MgPdCuGa (F-43m), on the lattice of MgPdCuSi
functional: SCAN
electronic density of states near the Fermi level (within about 0.2 eV): 0.275 states/eV per atom
average electron speed at the Fermi level: 11.54 10⁵ m/s

GeSi5C2 (Pmm2), ε = +3.6% along [100], all other strain components zero
functional: DFT-r2SCAN
mean nearest-neighbor separation: 2.119 Å
shortest Si nearest-neighbour distance: 1.982 Å
longest Si bond length in the first coordination shell: 2.307 Å

MgZrAg (P63/mmc)
functional: DFT-PBEsol
softest optical mode frequency at q = 0 (negative if unstable): 68.86 1/cm
ab-plane electron-phonon resistivity at 300 K: 98.95 μΩ cm
phonon-limited resistivity along the c axis at 300 K: 17.07 μΩ cm
e-ph coupling constant: 0.485
electron MFP at 300 K: 4.175 nm

BeCdZn2O4 (R3m)
functional: DFT-r2SCAN
remark: without LO-TO splitting
top zone-centre optical mode: 947 1/cm